Q: What does optB88-vdW give for tetragonal SrPbZr₂O₆ [I4mm, No. 107] (remark: doubtful)?
A: The hole effective mass m_h* harmonically averaged over directions is 1.624 m_e.

Q: What does LDA give for trigonal ScGe₂SbSe₅ [P3m1, No. 156]?
A: The hole effective mass m_h* harmonically averaged over directions is 0.582 m_e, the shear modulus (VRH average) is 33.92 GPa, the Young's modulus (Voigt–Reuss–Hill average) is 84.08 GPa, the elastic tensor component C11 is 110.9 GPa and the elastic tensor component C12 is 30.42 GPa.

Task: estimate the RPBE result for cubic LaBiAl₂O₆ [Fm-3m, No. 225] (remark: doubtful).
Answer: hole effective mass m_h* harmonically averaged over directions 1.328 m_e

Task: estimate the r2SCAN result for cubic LaPbAlHfO₆ [F-43m, No. 216].
Answer: hole effective mass m_h* harmonically averaged over directions 0.894 m_e

Task: estimate the PBEsol result for trigonal ScInN₂ [P3m1, No. 156] (remark: doubtful).
Answer: hole effective mass m_h* harmonically averaged over directions 0.580 m_e

Task: estimate the revPBE result for monoclinic TiGeN₂O [Cm, No. 8] (+3% shear strain between [001] and [010]).
Answer: hole effective mass m_h* harmonically averaged over directions 1.537 m_e

Q: What does PBEsol give for monoclinic MgZnSi₂N₄ [P2₁, No. 4] (+0.75% biaxial strain in the (001) plane)?
A: The hole effective mass m_h* harmonically averaged over directions is 1.314 m_e, the E_strained − E_unstrained is 1.214 meV per atom and the average in-plane stress (σ_xx + σ_yy)/2 (tensile > 0) is 2.604 GPa.

Task: estimate the vdW-DF-C09 result for tetragonal CdPbO₂ [P4mm, No. 99] (at 1 GPa) (remark: doubtful).
Answer: hole effective mass m_h* harmonically averaged over directions 0.432 m_e